DFT results

## monoclinic Y2ZrO5 (space group C2/c, no. 15), N substitutional on O (site 3 of 3), 1 of 20 replaced
LDA results
remark: doubtful: it includes the strain energy of another functional's geometry
substitution energy: 5.7 eV

## orthorhombic Ta3AlC (space group Cmcm, no. 63), Hf substitutional on Ta (15-fold site), 5.56% Hf-doped
SG4 results
density of states within about 0.4 eV of the Fermi level: 0.396 states/eV per atom

## orthorhombic Mg2HgZn2Te5(100) slab (space group Imm2, no. 44), t_film = 6.7 Å
PBEsol results
electron affinity: 3.6 eV

## tetragonal Ta2NbGa2(100) slab (space group P4/mbm, no. 127), t_film = 6.8 Å
r²SCAN results
work function: 4.3 eV